formula & space group & case & method & remark & surface energy γ [J m-2] & measured \\
\hline
(0001)-oriented trigonal tellurium surface & No. 152 & 17.9 Å film & LDA & - & 0.47 & - \\
TaNbP2 & Imm2 & (010) surface, 6.7 Å film & PBE & - & 2.62 & - \\
Sr4MgZnN4 & Cmmm & (100) surface, 10.8 Å film & r2SCAN & - & 0.54 & - \\
(100)-oriented orthorhombic iridium monosilicide surface & - & 11.1 Å film & PBEsol & - & 2.85 & - \\
(11-20)-oriented rhombohedral AlGaO3 surface & No. 161 & 4.9 Å film & PBEsol+D3(BJ) & doubtful: it includes the strain energy of another functional's geometry & 2.28 & - \\
CoNi2Si6 & P-3m1 & (11-20) surface, 7.6 Å film & PBEsol & - & 1.61 & - \\
(11-20)-oriented rhombohedral MgAl surface & No. 166 & 9.1 Å film & EAM (force field) & - & 0.71 & - \\
(0001)-oriented corundum-type gallium sesquioxide surface & - & 9.0 Å film & LDA & doubtful: it includes the strain energy of another functional's geometry & 1.26 & - \\
(11-20)-oriented trigonal InGa2Sb2Bi surface & No. 156 & 8.9 Å film & PBE & doubtful: it includes the strain energy of another functional's geometry & 0.35 & - \\
(10-10)-oriented trigonal NbMo2 surface & No. 164 & 11.6 Å film & PBEsol & - & 3.20 & - \\
(11-20)-oriented wurtzite indium monoarsenide surface & - & 8.6 Å film & PBEsol+D3(BJ) & doubtful: it includes the strain energy of another functional's geometry & 0.71 & InAs (F-43m): surface energy = 0.43 J/m² (single crystal, (110) face, indentation) \\
(0001)-oriented beta-moly disilicide surface & - & 4.4 Å film & PBE & doubtful: it includes the strain energy of another functional's geometry & 2.02 & - \\
(111)-oriented cubic AgCo3 surface & No. 221 & 4.3 Å film & PBE & - & 1.32 & - \\
(100)-oriented FeB-type hafnium monosilicide surface & - & 6.8 Å film & rev-vdW-DF2 & doubtful: it includes the strain energy of another functional's geometry & 2.70 & - \\
(11-20)-oriented trigonal WMoN2 surface & No. 156 & 5.8 Å film & PBE & doubtful: it includes the strain energy of another functional's geometry & 1.34 & - \\
(11-20)-oriented rhombohedral Hg5SSe2Te2 surface & No. 160 & 6.6 Å film & PET-OMAD-S+D3(BJ) (machine-learned potential) & - & 0.39 & - \\
(110)-oriented tetragonal Mg4ZnO5 surface & No. 139 & 8.5 Å film & MACE-MPA-0+D3(BJ) (machine-learned potential) & - & 1.16 & - \\
(10-10)-oriented trigonal Fe3Co3NiPd2 surface & No. 157 & 7.7 Å film & EAM (force field) & - & 1.91 & - \\
(110)-oriented B2 CoGa surface & - & 6.1 Å film & MS2 & doubtful: it includes the strain energy of another functional's geometry & 1.93 & - \\
(11-20)-oriented trigonal LaY3O6 surface & No. 156 & 7.4 Å film & PBE & doubtful: it includes the strain energy of another functional's geometry & 1.21 & - \\
TiTaC2 & R-3m & (11-20) surface, 7.7 Å film & PBEsol & - & 3.80 & - \\
Sr2ZrTiO6 & I4/m & (100) surface, 8.3 Å film & LDA & - & 1.33 & - \\
Co & Fm-3m & (001) surface, 8.7 Å film & PBEsol & - & 2.98 & Co (Fm-3m): mean surface energy = 2.282 J/m² (high temperature, near melting point) \\
(010)-oriented orthorhombic InGaAsP surface & No. 26 & 7.2 Å film & PW91 & doubtful: it includes the strain energy of another functional's geometry & 0.46 & - \\
(100)-oriented ferroelectric orthorhombic hafnium(IV) oxide surface & - & 10.4 Å film & r2SCAN & doubtful: it includes the strain energy of another functional's geometry & 1.63 & - \\
(001)-oriented C49-titanium disilicide surface & - & 9.0 Å film & LDA & - & 1.97 & - \\
(110)-oriented cubic NaAgO surface & No. 216 & 3.9 Å film & PBEsol & - & 0.35 & - \\
vacancy-ordered double perovskite cesium hexabromostannate(IV) & - & (111) surface plane, 12.5 Å film & PET-OMat-S (machine-learned potential) & - & 0.04 & - \\
GaAs (gallium monoarsenide) & - & (110) surface plane, 18.3 Å film & Tersoff (force field) & - & 0.92 & surface energy = 0.86 J/m² (zinc-blende, (110) face) \\
(100)-oriented tetragonal AuTlSe2 surface & No. 119 & 5.5 Å film & r²SCAN+rVV10 & doubtful: it includes the strain energy of another functional's geometry & 0.28 & - \\
(11-20)-oriented rhombohedral PbSi7 surface & No. 160 & 3.9 Å film & r²SCAN+SOC & doubtful: it includes the strain energy of another functional's geometry & 0.96 & - \\
Mo4Ag & Fmmm & (010) surface, 4.4 Å film & EAM (force field) & - & 1.81 & - \\